r2SCAN gives neutral antisite Mg on the In sublattice (Mg_{In}) in Mg7In2 in P-31m (supercell of 27 atoms) a mean outward shift of the defect site's first shell of neighbours of -0.005 Å and a largest shift of a host atom of 0.090 Å.